We ran PBEsol on RuRh4Al5 in P4/m and found that its crystallographic density Dx is 8.207 g/cm^3, its mean distance to the closest neighbouring atom is 2.554 Å, its lattice parameter a is 6.632 Å, its unit-cell edge length c is 2.979 Å and its mean Ru-site bond distance (CN = 8) is 2.544 Å.
When Cd2ZnTe3 in I-4m2 is calculated with PBEsol, the formation enthalpy is -0.4 eV atom⁻¹.
When LiAgMgTe2 in C2/m is calculated with PET-OMat-S (machine-learned potential), the lowest optical phonon frequency at Γ (imaginary shown as negative) is -39.12 cm⁻¹.
We ran MACE-MPA-0 (machine-learned potential) on CsCeO2 in P4/mmm (remark: doubtful: it relaxed to a cell whose proportions differ from the given one's by over 8%) and found that its lowest optical phonon frequency at Γ (imaginary shown as negative) is -90.66 cm⁻¹.